First-principles data

## B2H6/C54-TiSi2(001), clean surface, 0.64 intact molecules per nm²
optB88-vdW results
remark: the thin slab distorts; the surface is metastable, as it has a lower form; at best metastable, as a reacted form is lower in r2SCAN+rVV10
shortest bond from adsorbate B to surface Ti: 2.40 Å

## pair of neutral Mo and Hg atoms in vacuum, lowest electronic state found, interaction energy divided by the bare nuclear Coulomb repulsion
scalar-relativistic r²SCAN results
remark: not checked against measurements
screening function (2.6 Å apart): -5.04e-06
screening function (2.8 Å apart): -1.66e-05

## B3 aluminum arsenide, boron in an interstitial position, charge state +1, free-carrier scattering neglected
PBEsol (partly with r²SCAN force constants) + T-matrix and Boltzmann transport results
remark: the same calculation in r2SCAN missed its lab check on dopants that give free carriers; the defect's scattering is probably a little low; from a small supercell, whose images affect the defect strongly; rough, as a distortion around the defect is nearly unstable; rough, as it relaxed to another structure than r2SCAN's; that move may be an artifact of one k-point
threshold defect concentration (lowering the lattice thermal conductivity at 300 K by 10%): 2.6e+18 cm⁻³
threshold defect concentration (lowering the lattice thermal conductivity at 300 K by 50%): 5e+19 cm⁻³

## amorphous In-Ga-Zn-O (In:Ga:Zn = 4:2:3), Ga atom (with a share of the trapped electrons; neighbours O at 1.86, 1.89 and 1.90 Å; nearest metal In at 2.69 Å; 1.5 Å from the defect) at an O vacancy (charge 0; the missing O was bonded to 1 In, 1 Ga and 1 Zn; nearest metals Ga at 1.5 Å, In at 1.7 Å, Zn at 2.3 Å, In at 3.2 Å and Zn at 3.4 Å)
r2SCAN meta-GGA results
remark: not checked against measurements; a learned potential made the glass; with the core hole its sign may differ
initial-state Ga 1s binding-energy shift (relative to its element's mean in the defect-free film): 0.45 eV
initial-state Ga 1s binding-energy shift (relative to the same atom without the defect): 0.38 eV

## silanol-terminated SiO2 (α-cristobalite, (101) face) with 4.9 single ≡Si–OH sites per nm², C atom (in CH3; bonded to 3 H, and to O of the surface) of reacted CH2 (turned into CH3 (with H from the slab, on O)), surface concentration Γ = 0.61 nm⁻²
r²SCAN ΔSCF on r²SCAN+rVV10 geometries results
remark: its lab check passed, but had no case like this; other products may be lower
core-level C 1s binding energy (from the vacuum level of the adsorbate-free surface, calibrated to one measured line): 292.38 eV

## amorphous InGaZnO4 of low density (5.53 g/cm³), Zn atom (bonded to 4 O; 2.44 Å from the defect) at interstitial H (charge +1; as a hydroxyl; nearest metals Zn at 2.4 Å, Zn at 2.5 Å, Zn at 2.7 Å, In at 3.1 Å and Ga at 3.4 Å)
LAK on r²SCAN geometries results
remark: such values missed their lab check; a learned potential made the glass; includes a lasting rearrangement of the glass
quadrupole coupling C_Q of ⁶⁷Zn: -42.7 MHz

## intermediate formed en route from Ir(CH2CHCH2)(CO)3 and Si2H6 to Ir(SiH3)(CO)3 and SiH3CH2CHCH2 in the gas phase, singlet, containing the reactant's Ir–C bond and the product's Ir–Si bond but no other reacting bond
ωB97M-V//ωB97X-D3(BJ) results
remark: not checked against measurements
enthalpy at 298 K relative to the separated reactants: -91.1 kJ/mol

## bare Ru(0001), Hf(NO3)4 adsorbed on a full inhibitor layer of acetylacetone (enol) (bound by Hacac → C5H7O2* + ½ H2; 2.5 per nm²), 1.57 nm² cell
optB88-vdW//r²SCAN+rVV10 results
remark: not checked against measurements; it binds more strongly between the inhibitors; the adsorbed precursor is ionized, so this holds only at about one per cell
molecular adsorption energy (negative if bound): -1.19 eV